First-principles data

W4CrSi3 (space group #140) | DFT (r2SCAN) | maximum magnetic moment on an individual atom 1.98 μ_B | saturation magnetisation μ_0M_s 0.00 T | abs((N_↑ − N_↓)/(N_↑ + N_↓)) at EF 0.00 % | energetic preference for ferromagnetism over the lowest-lying alternative ordering -149 meV per magnetic atom